{"formula": "TaNbV2Ni2", "sg": "Amm2", "xc": "r2SCAN", "stiffness coefficient c11 [GPa]": 377, "stiffness coefficient c12 [GPa]": 145, "stiffness coefficient c13 [GPa]": 154, "stiffness coefficient c22 [GPa]": 343, "stiffness coefficient c23 [GPa]": 152, "stiffness coefficient c33 [GPa]": 323}
{"formula": "intermetallic Ti2RuRh", "sg": "#123", "xc": "r2SCAN", "stiffness coefficient c11 [GPa]": 323, "stiffness coefficient c12 [GPa]": 167, "stiffness coefficient c13 [GPa]": 168, "stiffness coefficient c33 [GPa]": 316, "stiffness coefficient c44 [GPa]": 79.5, "stiffness coefficient c66 [GPa]": 94.1}
{"formula": "palladium tetrafluoride (PdF4)", "sg": "#43", "xc": "r2SCAN", "stiffness coefficient c11 [GPa]": 74.5, "stiffness coefficient c12 [GPa]": 51.2, "stiffness coefficient c13 [GPa]": 22.3, "stiffness coefficient c22 [GPa]": 95.8, "stiffness coefficient c23 [GPa]": 32.4, "stiffness coefficient c33 [GPa]": 36.0}
{"formula": "Sc2Cr2O7", "sg": "C2/m", "xc": "r2SCAN+U", "stiffness coefficient c46 [GPa]": 14.2}
{"formula": "titanium nickel ruthenium antimonide Ti2NiRuSb2", "sg": "#122", "xc": "r2SCAN", "stiffness coefficient c11 [GPa]": 241, "stiffness coefficient c12 [GPa]": 102, "stiffness coefficient c13 [GPa]": 102, "stiffness coefficient c33 [GPa]": 239, "stiffness coefficient c44 [GPa]": 69.3, "stiffness coefficient c66 [GPa]": 68.3}
{"formula": "Sr7Ag2Au2", "sg": "Imm2", "xc": "r2SCAN", "stiffness coefficient c44 [GPa]": 7.9, "stiffness coefficient c55 [GPa]": 15.3, "stiffness coefficient c66 [GPa]": 14.6}
{"formula": "KMo2SbO8", "sg": "#2", "xc": "r2SCAN", "stiffness coefficient c44 [GPa]": 16.3, "stiffness coefficient c55 [GPa]": 34.4, "stiffness coefficient c66 [GPa]": 18.8, "stiffness coefficient c14 [GPa]": -0.4, "stiffness coefficient c15 [GPa]": -1.6, "stiffness coefficient c16 [GPa]": 0.7}
{"formula": "FeCr(PO4)2", "sg": "#11", "xc": "r2SCAN+U", "stiffness coefficient c46 [GPa]": 7.5}